First-principles data

HSE06 predicts that SrIn2O4 (space group Ama2) (+1.5% biaxial strain in the (001) plane) has a theoretical energy gap of 2.84 eV. As measured, unstrained SrIn2O4 (tunnel structure, Pnma) has a band gap of 3.6 eV.